Mo2Ta5(001) surface (C2/m, No. 12), 14.3 Å thick film; PET-OMat-S (machine-learned potential); γ_surf 2.83 J/m²
MoNbSSe5W (Cm, No. 8); r²SCAN+D3(BJ); density of electronic states g(E) within roughly 0.4 eV on either side of the Fermi level 0.341 states/eV per atom; alloy formation enthalpy from the Cm parent compounds NbMo2SSe5 and NbW2SSe5 -1.356 meV atom⁻¹
BeZnSi2As4 (C2); PBEsol; average electron effective mass 0.35 m_e
CrMo4 (I4/m, No. 87), neutral molybdenum-on-chromium antisite, periodic cell with 25 atoms; TM; density of electronic states g(E) within roughly 0.4 eV on either side of the Fermi level 0.695 states/eV per atom
BaSrGeS4 (P21/m), B substituting for Ge, 12.5% B; r2SCAN; cell parameter a 6.768 angstrom; cell length b 6.696 angstrom; length of lattice vector c 8.594 angstrom; mean dopant–neighbour distance over the 4 closest atoms 1.963 angstrom; ΔV_atom/V_atom -1.559 %
AgInZn (P3m1, No. 156); r2SCAN; volume 19.0 A^3/atom
Al3Ti2 (P4/m, No. 83); PET-OMat-S (machine-learned potential); softest optical mode frequency at q = 0 (negative if unstable) 188.2 cm⁻¹
Mn3Rb2Se4 (Ibam, No. 72), neutral rubidium self-interstitial, periodic cell with 36 atoms; optB88-vdW (remark: not the ground state); total magnetization of the cell 59 Bohr magnetons; largest single-site spin moment (m_max) 4.487 Bohr magnetons